Calculated properties

SnKH (Ama2); PET-OMat-S+D3(BJ) (machine-learned potential); E<sub>f</sub> -0.2 eV per atom